Measurements on undoped FeSi2 (β, Cmce) find a band gap of 0.85 eV (direct).
Q: What does LDA give for an Au(Fe) center (site 2 of 2) in orthorhombic FeSi₂ (1 in 8)?
A: The computed widest gap in the density of states around EF is 0.270 eV and the computed ε(lowest unoccupied) − ε(highest occupied) is 0.000 eV.

Q: What does PBEsol give for an As(Si) center (site 1 of 3) in tetragonal Fe₄TiSi₃ in P4/mmm (1 in 12)?
A: The density of states within about 0.4 eV of the Fermi energy is 0.598 states/eV per atom.

Task: estimate the r²SCAN result for a neutral V(In) center in tetragonal In₂Se₅ in I4/m (28-atom cell, In-rich).
Answer: formation enthalpy 4.08 eV

Q: What does mBEEF give for a Sb(Te) center in monoclinic K₂PtTe₂ in C2/m (1 in 14)?
A: The cell spin magnetic moment is 1 μB and the largest local spin magnetic moment μ_spin is 0.217 μB.